[DFT-PBEsol] HfO2:Al,F (P21/c monoclinic) with 12.5% cation-site Al and 6.25% anion-site F, cell and ions relaxed to zero stress, single Hf28Al4O60F4 SQS cell: mean static permittivity (at fixed strain) = 17.6, lowest principal static permittivity (at fixed strain) = 14.9, middle principal static permittivity (at fixed strain) = 18.2, highest principal static permittivity (at fixed strain) = 19.8
[PBEsol on HSE06 geometries] α-quartz SiO2 (P3221), Ga on Si's site next to N on O's site, charge 0, spin 1, about C1 symmetry, nucleus: Ga with 3 O at 1.76 to 1.77 Å and 1 N at 2.00 Å, part of the defect, 2.0 Å from the atom with the most spin: quadrupole coupling eQVzz/h of ⁶⁹Ga = 47.3 MHz, net spin on the atom (in its Voronoi cell) = -0.001 electrons
[HISS] H_i in a-In-Ga-Zn-O (In:Ga:Zn = 5:1:6), sample size 28 (sites that can act as electron traps), Fermi level at EC (remark: a learned potential made the glass): share of sites whose stable charge is +1 = 96 %, share of sites whose stable charge is -1 = 4 %
[PBE0-D3(BJ)] gas-phase reaction Ga(OEt)3 + HF → GaF(OEt)2 + EtOH (remark: not checked against measurements): reaction enthalpy at 298 K = -23.8 kJ/mol, reaction entropy at 298 K and 1 bar = 37 J/(mol K)
[CCSD(T)//ωB97X-D3(BJ)] HfI2⁻ + I dissociation channel of electron attachment to an isolated HfI3 molecule (remark: not checked against measurements; includes a large, rough spin-orbit shift): thermochemical threshold energy at 0 K = 2.09 eV
[r2SCAN on HSE06 geometries] 2H-AlN, C(i), charge 0, spin 1, about Cs symmetry, nucleus: N with 4 Al at 1.86 to 1.90 Å, 2.98 Å from the atom with the most spin, mean of 2 alike (remark: the ground state is unsure): quadrupole coupling eQVzz/h of ¹⁴N = -0.45 MHz, net spin on the atom (in its Voronoi cell) = 0.030 electrons
[r2SCAN+rVV10] adsorbed BCl3 on bare amorphous InGaZnO4, molecular adsorption, coverage 0.86 nm⁻² (remark: not checked against measurements; partly dissociated, with a bond stretched by over 18%; one small patch, and a learned potential made the glass; at best metastable, as a reacted form is lower in r2SCAN+rVV10): adsorption energy (negative if bound) = -2.34 eV
[DFT-PBEsol] GaN (wurtzite, P6_3mc), (0001) thin film under +1% biaxial strain (remark: not checked against measurements): static permittivity perpendicular to c (at fixed strain) = 10.44, static permittivity along c (at fixed strain) = 11.33
[PBEsol ΔSCF on HSE06 geometries] Si3N4 on polar-face GaN, N atom (bonded to 1 H at 1.04 Å, 2 Si at 1.78 to 1.89 Å and 1 Ga at 2.20 Å; 1.5 Å into the amorphous Si3N4 from the interface at the Ga face (0001) of GaN) in a stack (remark: atoms' shifts narrowly missed their lab check; one small model of the interface; includes this model's interface dipole): core-level N 1s binding-energy shift (relative to the mean line inside the GaN) = 1.23 eV, initial-state part of the N 1s shift (relative to the mean line inside the GaN) = 0.59 eV, final-state (screening) part of the N 1s shift (relative to the mean line inside the GaN) = 0.64 eV
[r2SCAN on r2SCAN+rVV10 geometries] bare α-Al2O3(0001), surface O atom (bonded to 4 Al; level with the adsorbate-free surface's top heavy atom) beside reacted SiI4 (split into I3Si (on Al and O) and I (on Al)), coverage 0.73 per nm² (remark: other products may be lower): Bader charge of O (ground state) = -1.69 e, Bader charge of O (with the core hole, counting its charge) = -0.98 e
[r2SCAN+rVV10] Ruddlesden-Popper phase Ca2ZrO4, stress-free, space group Pbca (remark: not checked against measurements): share of O in the valence band edge = 0.94, share of Ca in the valence band edge = 0.05, share of Zr in the conduction band edge = 0.82, share of Ca in the conduction band edge = 0.12, share of O in the conduction band edge = 0.05
[DFT-r2SCAN] amorphous In-Ga-Zn oxide (In:Ga:Zn = 3:1:2), O atom (bonded to 3 In and 1 Zn at 1.88 to 2.28 Å), defect-free, quenched sample 6 (remark: such values missed their lab check; a learned potential made the glass): quadrupole coupling C_Q of ¹⁷O = -2.84 MHz, field-gradient asymmetry η = 0.59